Simulation summary

formula; space group; case; theory; remark; result; experiment
orthorhombic Be₈HfSc₃; Fmmm; -; PET-MAD-S 1.6 (machine-learned potential); -; "Hill shear modulus 58.83 GPa; VRH Young's modulus 144.2 GPa; Poisson's ratio from the Hill-averaged bulk and shear moduli 0.225; polycrystalline longitudinal elastic wave velocity vl 6.578 km s⁻¹; polycrystalline transverse sound velocity 3.917 km s⁻¹; Debye temperature from elastic constants 536.8 K"; -
orthorhombic Ti₃Mo; Cmcm; -; PET-MAD-S 1.6 (machine-learned potential); doubtful: it relaxed to a cell whose proportions differ from the given one's by over 8%; "Hill shear modulus 39.54 GPa; VRH Young's modulus 107.3 GPa; energy relative to the Immm phase 47.01 meV atom⁻¹; Poisson's ratio from the Hill-averaged bulk and shear moduli 0.356; polycrystalline longitudinal elastic wave velocity vl 5.447 km s⁻¹; polycrystalline transverse sound velocity 2.572 km s⁻¹"; -
cubic Cu₄Cd₃GeBi₄; P-43m; -; PET-OMAD-S (machine-learned potential); -; "Hill shear modulus 16.40 GPa; VRH Young's modulus 45.49 GPa; elastic stiffness c11 98.51 GPa; elastic stiffness c12 51.24 GPa; elastic stiffness c44 12.79 GPa; Poisson's ratio from the Hill-averaged bulk and shear moduli 0.387"; -
tetragonal Nb₇Ti; I4/mmm; -; hybrid DFT (HSE06); doubtful: the k-mesh, or the interpolation on it, may be too coarse; "Hill shear modulus 24.78 GPa; VRH Young's modulus 70.92 GPa; elastic stiffness c11 206.6 GPa; elastic stiffness c12 168.9 GPa; elastic stiffness c44 12.01 GPa"; -
TaGe2; I4/mmm; -; PET-OMat-S (machine-learned potential); -; "Hill shear modulus 91.22 GPa; VRH Young's modulus 224.4 GPa; energy relative to the P6222 phase 60.11 meV atom⁻¹; Poisson's ratio from the Hill-averaged bulk and shear moduli 0.230; polycrystalline longitudinal elastic wave velocity vl 4.878 km s⁻¹; polycrystalline transverse sound velocity 2.889 km s⁻¹"; -
rhombohedral MgHg₃STe₃; R3m; -; DFT (PBEsol); -; "Hill shear modulus 12.27 GPa; VRH Young's modulus 33.57 GPa; elastic stiffness c11 63.32 GPa; elastic stiffness c12 34.29 GPa; elastic stiffness c13 29.55 GPa; elastic stiffness c33 68.81 GPa"; -
orthorhombic ScMnAl; Imma; -; MACE-MPA-0 (machine-learned potential); -; "Hill shear modulus 50.60 GPa; VRH Young's modulus 126.9 GPa; Poisson's ratio from the Hill-averaged bulk and shear moduli 0.254; polycrystalline longitudinal elastic wave velocity vl 6.016 km s⁻¹; polycrystalline transverse sound velocity 3.454 km s⁻¹; Debye temperature from elastic constants 448.1 K"; -
rock-salt HfN; -; -; MACE-MPA-0 (machine-learned potential); -; "Hill shear modulus 128.6 GPa; VRH Young's modulus 335.1 GPa; energy relative to the P63/mmc phase -34.75 meV atom⁻¹; Poisson's ratio from the Hill-averaged bulk and shear moduli 0.303; polycrystalline longitudinal elastic wave velocity vl 5.758 km s⁻¹; polycrystalline transverse sound velocity 3.061 km s⁻¹"; shear modulus = 202 GPa (cubic), Young's modulus = 530 GPa (fcc), Poisson's ratio = 0.25 (cubic)
Mg3Al2S6; R3; on the lattice of Mg3Al2Se6; DFT (r2SCAN); -; "Hill shear modulus 21.97 GPa; VRH Young's modulus 52.24 GPa; elastic stiffness c11 59.36 GPa; elastic stiffness c12 14.38 GPa; elastic stiffness c13 10.33 GPa"; -
monoclinic Sn₂Hg₃Se₂Te₃; C2/m; -; PET-OMAD-S (machine-learned potential); -; "Hill shear modulus 17.18 GPa; VRH Young's modulus 46.42 GPa; Poisson's ratio from the Hill-averaged bulk and shear moduli 0.351; polycrystalline longitudinal elastic wave velocity vl 2.946 km s⁻¹; polycrystalline transverse sound velocity 1.411 km s⁻¹; Debye temperature from elastic constants 158.3 K"; -
monoclinic Ag₂CuSiSTe₃; Cm; -; PET-MAD-S 1.6 (machine-learned potential); -; "Hill shear modulus 16.13 GPa; VRH Young's modulus 43.81 GPa; Poisson's ratio from the Hill-averaged bulk and shear moduli 0.358; polycrystalline longitudinal elastic wave velocity vl 3.583 km s⁻¹; polycrystalline transverse sound velocity 1.683 km s⁻¹; Debye temperature from elastic constants 189.6 K"; -
tetragonal MgYAu₂; P4/mmm; -; PET-OMAD-S (machine-learned potential); -; "Hill shear modulus 30.75 GPa; VRH Young's modulus 82.04 GPa; energy relative to the P63/mmc phase 65.70 meV atom⁻¹; Poisson's ratio from the Hill-averaged bulk and shear moduli 0.334; polycrystalline longitudinal elastic wave velocity vl 3.411 km s⁻¹; polycrystalline transverse sound velocity 1.703 km s⁻¹"; -
orthorhombic Hf₃Zr₂In₃; Immm; lattice parameters set to Hf₃Ti₂In₃ values; MACE-MPA-0 (machine-learned potential); -; "Hill shear modulus 54.36 GPa; VRH Young's modulus 145.1 GPa; Poisson's ratio from the Hill-averaged bulk and shear moduli 0.335; polycrystalline longitudinal elastic wave velocity vl 4.528 km s⁻¹; polycrystalline transverse sound velocity 2.257 km s⁻¹; Debye temperature from elastic constants 274.8 K"; -
Ag2AlGaSSe3; P1; -; DFT (PBEsol); -; "Hill shear modulus 17.47 GPa; VRH Young's modulus 46.85 GPa; Poisson's ratio from the Hill-averaged bulk and shear moduli 0.341; polycrystalline longitudinal elastic wave velocity vl 3.728 km s⁻¹; polycrystalline transverse sound velocity 1.833 km s⁻¹"; -
CoNi5Si6; Pmm2; -; PET-OMat-S (machine-learned potential); -; "Hill shear modulus 71.70 GPa; VRH Young's modulus 190.2 GPa; Poisson's ratio from the Hill-averaged bulk and shear moduli 0.326; polycrystalline longitudinal elastic wave velocity vl 6.665 km s⁻¹; polycrystalline transverse sound velocity 3.385 km s⁻¹; Debye temperature from elastic constants 500.1 K"; -
rhombohedral MgSc₂GeO₆; R3; -; DFT (PBEsol); -; "Hill shear modulus 84.62 GPa; VRH Young's modulus 217.4 GPa; elastic stiffness c11 316.1 GPa; elastic stiffness c12 148.8 GPa; elastic stiffness c13 95.55 GPa"; -
Pd5Ni; P-62m; -; EAM (force field); -; "Hill shear modulus 49.99 GPa; VRH Young's modulus 137.7 GPa; elastic stiffness c11 272.3 GPa; elastic stiffness c12 168.6 GPa; elastic stiffness c13 129.9 GPa; elastic stiffness c33 284.0 GPa"; -
orthorhombic In₆PAs₅; C222; -; GFN1-xTB (tight binding); -; "Hill shear modulus 15.07 GPa; VRH Young's modulus 41.41 GPa; Poisson's ratio from the Hill-averaged bulk and shear moduli 0.374; empirical-model Hv 2.276 GPa; polycrystalline longitudinal elastic wave velocity vl 3.708 km s⁻¹; polycrystalline transverse sound velocity 1.664 km s⁻¹"; -
Cu2CdSiS3Se; Cm; -; MACE-MPA-0 (machine-learned potential); -; "Hill shear modulus 24.28 GPa; VRH Young's modulus 64.79 GPa; Poisson's ratio from the Hill-averaged bulk and shear moduli 0.334; polycrystalline longitudinal elastic wave velocity vl 4.663 km s⁻¹; polycrystalline transverse sound velocity 2.328 km s⁻¹; Debye temperature from elastic constants 284.1 K"; -
monoclinic MnRh₂TeO₈; P2/m; -; MACE-MPA-0 (machine-learned potential); doubtful; "Hill shear modulus 63.09 GPa; VRH Young's modulus 165.6 GPa; Poisson's ratio from the Hill-averaged bulk and shear moduli 0.312; polycrystalline longitudinal elastic wave velocity vl 6.103 km s⁻¹; polycrystalline transverse sound velocity 3.191 km s⁻¹; Debye temperature from elastic constants 470.4 K"; -
Rb2K2Ag2AsP; P1; P1 order with 67% unlike pairs; MACE-MPA-0 (machine-learned potential); -; "Hill shear modulus 9.43 GPa; VRH Young's modulus 24.48 GPa; maximum zone-centre vibrational frequency of the computational cell 281.3 cm⁻¹; relative energy vs. Pm ordering -0.396 meV atom⁻¹; Poisson's ratio from the Hill-averaged bulk and shear moduli 0.297; polycrystalline longitudinal elastic wave velocity vl 2.929 km s⁻¹"; -
cubic Ir₇In; Fm-3m; -; SG4; -; "Hill shear modulus 188.6 GPa; VRH Young's modulus 478.0 GPa; elastic stiffness c11 524.4 GPa; elastic stiffness c12 250.7 GPa; elastic stiffness c44 233.8 GPa; Poisson's ratio from the Hill-averaged bulk and shear moduli 0.267"; -
cubic TiO₂; Fd-3m; -; MACE-MPA-0 (machine-learned potential); -; "Hill shear modulus 12.35 GPa; VRH Young's modulus 35.24 GPa; Poisson's ratio from the Hill-averaged bulk and shear moduli 0.427; polycrystalline longitudinal elastic wave velocity vl 7.382 km s⁻¹; polycrystalline transverse sound velocity 2.636 km s⁻¹; Debye temperature from elastic constants 305.4 K"; "TiO2 (phase not stated): shear modulus = 111 GPa, Young's modulus = 290 GPa (ceramic); TiO2 (rutile, P42/mnm): Poisson's ratio = 0.28, longitudinal speed of sound = 9.21 km/s (isotropic polycrystalline average), transverse speed of sound = 5.4 km/s (single crystal), Debye temperature = 752 K (350 to 700 K, calorimetric, average from high-temperature heat capacity, heat capacity Debye fit)"
rhombohedral In₇NAs₆; R3m; -; PET-OMat-S (machine-learned potential); -; "Hill shear modulus 24.11 GPa; VRH Young's modulus 62.63 GPa; elastic stiffness c11 84.36 GPa; elastic stiffness c12 37.59 GPa; elastic stiffness c13 29.79 GPa; elastic stiffness c33 105.0 GPa"; -